Simulation summary

crystal & space group & system & method & remark & result \\
\hline
Ti3GaO & Cmcm & (110) surface, 8.9 Å film & DFT-r2SCAN & - & mean distance to the nearest neighbour 2.150 Å; distance between the film's outermost nuclei 7.770 Å; shortest distance between two atoms 1.953 Å \\
Ba$_2$PtCuSb$_2$ & #187 & substitutional Sn on the Sb site (next to 3 Pt), 1 in 8 & MS-PBEl & - & density of states within about 0.4 eV of the Fermi level 0.393 states/eV per atom \\
Pt$_2$B & #194 & substitutional Pd on the Pt site, 1 in 16 & DFT-HSE06 & - & density of states within about 0.4 eV of the Fermi level 0.390 states/eV per atom \\
SnGe$_4$S$_2$Se$_3$ & #160 & (11$\bar{2}$0) surface plane, 5.9 Å film & DFT-r2SCAN & doubtful: the cells may differ in a second way, such as a distortion that only some of them made, so their differences needn't come from the stated change & theoretical band gap 0.62 eV \\
Ca$_2$Ir$_2$Al$_3$ & #12 & neutral antisite Ca on the Al sublattice (next to 2 Al and 4 Ir), 28-atom cell & OFR2 & - & density of states within about 0.4 eV of the Fermi level 0.477 states/eV per atom \\
La2Ir4CuGa3 & P-4m2 & neutral Ga-on-Ir antisite (site 1 of 3), 30-atom cell, from the pure elements & r2SCAN+D3(BJ)-ATM & - & formation energy 0.80 eV \\
TiVO3 & R3c & - & DFT-PBEsol & not the ground state; doubtful & energy of mixing from V2O3 and Ti2O3 in the R-3c structure -2.085 meV/atom \\
Cs$_2$Rb$_2$Na$_4$Se$_3$S & #107 & - & MACE-MPA-0 (machine-learned potential) & - & formation energy -1.09 eV/atom \\
Ba$_2$SrB$_2$O$_6$ & #12 & - & r2SCAN+D3(BJ) & - & mean electron effective mass 0.65 m_e \\
cesium dibromoiodate(I) & #166 & (10$\bar{1}$0) surface plane, 11.1 Å film & DFT-HSE06 & - & theoretical band gap 2.99 eV \\
Mg2Ir3Sb & - & (10-10) film, about 8 Å thick (on the ordered crystal's own axes), with Zn for the outermost Mg & optB88-vdW & - & work function 5.13 eV \\
copper tetraiodomercurate & #111 & substitutional Ga on the Hg site, 1 in 4 & EV93 & - & net spin moment of the cell 0.926 μB; largest spin moment on one atom 0.228 μB \\